DFT results

When a sheet of Hf2PtS5Se (+2% uniaxial strain in its plane, at right angles to a shortest lattice vector, other dimensions held) is calculated with GGA-PBE, the elastic strain energy is 2.261 meV/atom and the uniaxial stress as force per unit width (positive for tension) is 1.038 N/m.
When orthorhombic ordered InP0.5As0.5 in Pmn2_1, No. 31 (sheared by +0.75% between the [010] and [001] axes) is calculated with GGA-PBEsol, the elastic strain energy is 0.112 meV/atom and the σ_shear is 0.176 GPa.
We ran GGA-PBEsol on rock-salt tin selenide ((001)-plane biaxial strain: +2%) and found that its elastic strain energy is 8.760 meV/atom and its avg. in-plane stress (+ = tension) is 2.758 GPa.
When tetragonal CsLaNb2O7 in P4/mmm, No. 123 (+1% [100] uniaxial strain) is calculated with GGA-PBE, the elastic strain energy is 0.890 meV/atom and the uniaxial stress σ (positive in tension) is 1.944 GPa.
We ran PET-OMat-S (machine-learned potential) on PtNiGeSi in Pmn21 (-1.2% biaxial strain in the (001) plane) and found that its elastic strain energy is 2.949 meV/atom and its avg. in-plane stress (+ = tension) is -2.697 GPa.
When rhombohedral CoFe in R-3m, No. 166 (+0.75% [0001] uniaxial strain) is calculated with PET-OMat-S (machine-learned potential), the elastic strain energy is 0.409 meV/atom and the uniaxial stress σ (positive in tension) is 1.529 GPa.
We ran PBE+D3(BJ) on rhombohedral BiSb3Se6 in R3m, No. 160 ((0001)-plane biaxial strain: -1.5%) and found that its elastic strain energy is 3.500 meV/atom and its avg. in-plane stress (+ = tension) is -1.409 GPa.
When tetragonal Ba3O9SnTi2 in P4/mmm, No. 123 (uniaxial strain ∥ [001]: +1.6%, transverse dimensions constant) is calculated with rigid-ion Morse (force field), the elastic strain energy is 2.464 meV/atom and the uniaxial stress σ (positive in tension) is 3.630 GPa.
We ran rSCAN on tetragonal PbSn4Te5 in I4/mmm, No. 139 ((100)-plane biaxial strain: +2%) and found that its elastic strain energy is 6.879 meV/atom and its avg. in-plane stress (+ = tension) is 1.624 GPa.
We ran MACE-MPA-0 (machine-learned potential) on monoclinic AgCo5Cu2 in Pm, No. 6 ((100)-plane biaxial strain: +1.6%) and found that its elastic strain energy is 4.671 meV/atom and its avg. in-plane stress (+ = tension) is 3.751 GPa.
We ran MACE-MPA-0 (machine-learned potential) on tetragonal Al2GaIn3Sb6 in P-4m2, No. 115 ((001)-plane biaxial strain: +2%) and found that its elastic strain energy is 4.283 meV/atom and its avg. in-plane stress (+ = tension) is 1.027 GPa.
When monoclinic ordered Mg0.5Zn0.5O in Cm, No. 8 ((001)-plane biaxial strain: -2%) is calculated with GGA-PBEsol, the elastic strain energy is 6.431 meV/atom and the avg. in-plane stress (+ = tension) is -4.276 GPa.
We ran DFT-LDA on a sheet of ordered GaTe0.5Se0.5 (uniaxial ε = +4.5% along the shortest lattice translation) and found that its elastic strain energy is 12.28 meV/atom and its uniaxial stress as force per unit width (positive for tension) is 2.523 N/m.
When In2Ge2O7 in Fd-3m (+1% biaxial strain in the (110) plane, other dimensions held) is calculated with r2SCAN meta-GGA, the elastic strain energy is 3.277 meV/atom and the avg. in-plane stress (+ = tension) is 4.880 GPa.
We ran PET-MAD-S 1.6 (machine-learned potential) on monoclinic ordered Ta0.5Nb0.5As0.25P0.75 in Cm, No. 8 ((010)-plane biaxial strain: +1.2%) and found that its elastic strain energy is 4.358 meV/atom and its avg. in-plane stress (+ = tension) is 3.499 GPa.
When hexagonal PbPt ((10-10)-plane biaxial strain: +1%) is calculated with PET-MAD-S 1.6 (machine-learned potential), the elastic strain energy is 1.890 meV/atom and the avg. in-plane stress (+ = tension) is 1.342 GPa.
When rhombohedral Co2Fe3O5 in R-3m, No. 166 (-0.5% [0001] uniaxial strain) is calculated with PET-OMat-S (machine-learned potential) (remark: doubtful: it relaxed to a cell whose proportions differ from the given one's by over 8%), the elastic strain energy is 0.096 meV/atom and the uniaxial stress σ (positive in tension) is -0.669 GPa.
We ran GGA-PBEsol on rhombohedral ordered AlP0.5Sb0.5 in R3m, No. 160 ((0001)-plane biaxial strain: +0.8%) and found that its elastic strain energy is 1.365 meV/atom and its avg. in-plane stress (+ = tension) is 1.106 GPa.
When a sheet of SnSe2 (tin diselenide) (biaxial in-plane strain ε = +3%) is calculated with GGA-PBE, the elastic strain energy is 16.44 meV/atom and the mean in-plane 2D stress (positive = tensile) is 1.920 N/m.
When HfSnS4 in P-3m1 (+1.6% uniaxial strain along [11-20]) is calculated with PET-OMAD-S+D3(BJ) (machine-learned potential), the elastic strain energy is 2.017 meV/atom and the uniaxial stress σ (positive in tension) is 1.928 GPa.
When monoclinic ordered Ge0.5Si0.5O2 in C2, No. 5 (+3% [001] uniaxial strain) is calculated with rigid-ion Morse (force field) (remark: doubtful), the elastic strain energy is 2.241 meV/atom and the uniaxial stress σ (positive in tension) is 1.453 GPa.
When CuAu-I Ga0.5Al0.5As (-3% [100] uniaxial strain) is calculated with MACE-MPA-0 (machine-learned potential), the elastic strain energy is 6.494 meV/atom and the uniaxial stress σ (positive in tension) is -2.931 GPa.
We ran PET-MAD-S 1.6 (machine-learned potential) on rhombohedral ordered Sn0.25Si0.25Ge0.5 in R3m, No. 160 (+1.6% [0001] uniaxial strain) and found that its elastic strain energy is 2.111 meV/atom and its uniaxial stress σ (positive in tension) is 1.688 GPa.
When monoclinic ZnSnO3 (zinc metastannate) in C2/m, No. 12 (+3% [001] uniaxial strain) is calculated with DFT-LDA, the elastic strain energy is 3.424 meV/atom and the uniaxial stress σ (positive in tension) is 3.370 GPa.
We ran SevenNet-l3i5 (machine-learned potential) on tetragonal Co2InZr2 in P4/mbm, No. 127 (-3% [100] uniaxial strain) and found that its elastic strain energy is 2.954 meV/atom and its uniaxial stress σ (positive in tension) is -1.811 GPa.
When CdZn4S5 in I-4m2 (+3% biaxial strain in the (110) plane) is calculated with Stillinger-Weber (force field), the elastic strain energy is 10.19 meV/atom and the avg. in-plane stress (+ = tension) is 2.678 GPa.
We ran SevenNet-l3i5 (machine-learned potential) on Sr4V3O10 in I4/mmm (-1% biaxial strain in the (001) plane) and found that its elastic strain energy is 1.095 meV/atom and its avg. in-plane stress (+ = tension) is -1.260 GPa.
When monoclinic ordered MoSSe0.25Te0.75 in Pm, No. 6 ((001)-plane biaxial strain: +1%) is calculated with PET-OMat-S+D3(BJ) (machine-learned potential), the elastic strain energy is 2.626 meV/atom and the avg. in-plane stress (+ = tension) is 1.987 GPa.
We ran MACE-MPA-0 (machine-learned potential) on orthorhombic NiSi2Zr in Pmn2_1, No. 31 ((010) biaxial strain, ε∥ = -1.5%, ε⊥ = 0) and found that its elastic strain energy is 7.487 meV/atom and its avg. in-plane stress (+ = tension) is -5.870 GPa.
We ran GGA-PBEsol on cubic CoSiV in F-43m, No. 216 ((001)-plane biaxial strain: +3%) and found that its elastic strain energy is 25.81 meV/atom and its avg. in-plane stress (+ = tension) is 10.36 GPa.
We ran MACE-MPA-0 (machine-learned potential) on monoclinic NbO5Ta in Pm, No. 6 (-0.75% [100] uniaxial strain) (remark: doubtful) and found that its elastic strain energy is 0.450 meV/atom and its uniaxial stress σ (positive in tension) is -1.341 GPa.
We ran PET-MAD-S 1.6 (machine-learned potential) on orthorhombic AsGaPTl in Pmm2, No. 25 (+2% [001] uniaxial strain) and found that its elastic strain energy is 1.885 meV/atom and its uniaxial stress σ (positive in tension) is 1.230 GPa.